Simulation summary

Compound; Case; Method; Remark; Result
bare Ru(0001) surface; "N atom (in C6H18N3Sn; bonded to 2 C and Sn, and to Ru of the surface; one of 2 alike) of reacted Sn(NMe2)4 (split into C6H18N3Sn (on Ru) and C2H6N (on Ru)), adsorbed at an areal density of 0.99/nm²"; r2SCAN ΔSCF on r2SCAN+rVV10 geometries; "its lab check passed, but had no case like this; other products may be lower"; core-level N 1s binding energy (from the Fermi level, calibrated to one measured line) 398.41 eV
bare m-HfO2(-111) surface; "N atom (in C6H18HfN3; bonded to 2 C and Hf) of the adsorbed product of the step Hf(NMe2)4 → Hf(NMe2)3* + NMe2*, adsorbed at an areal density of 0.76/nm²"; HSE06 ΔSCF on r2SCAN+rVV10 geometries; "its lab check passed, but had no case like this; the product may have lower forms"; core-level N 1s binding energy (from the vacuum level of the adsorbate-free surface, calibrated to one measured line) 402.99 eV
non-crystalline Si3N4 functionalized with NH2 at 4.3 groups/nm² and NH at 4.3 groups/nm²; "surface N atom (bonded to H and Si, and to C of the adsorbate; 0.4 Å below the adsorbate-free surface's top heavy atom) beside reacted CO (inserted into a surface Si-N bond), adsorbed at an areal density of 0.86/nm²"; r2SCAN ΔSCF on r2SCAN+rVV10 geometries; "its lab check passed, but had no case like this; one small patch, and a learned potential made the glass; the surface is metastable, as it has a lower form; other products may be lower"; "core-level N 1s binding energy (from the vacuum level of the adsorbate-free surface, calibrated to one measured line) 402.71 eV; core-level N 1s binding-energy shift (relative to the substrate's own line) 1.69 eV; initial-state part of the N 1s shift (relative to the substrate's own line) 1.21 eV; final-state (screening) part of the N 1s shift (relative to the substrate's own line) 0.48 eV"
clean (100)-oriented MgO surface; N atom (bonded to 2 C and Ti) of intact adsorbed Ti(NMe2)4, adsorbed at an areal density of 0.71/nm²; PBEsol ΔSCF on r2SCAN+rVV10 geometries; its lab check passed, but had no case like this; core-level N 1s binding energy (from the vacuum level of the adsorbate-free surface, calibrated to one measured line) 402.27 eV